Computed values

crystal, symmetry, functional, heat of formation [eV per atom]
orthorhombic BeMgSiO4, Pnma, r2SCAN, -2.89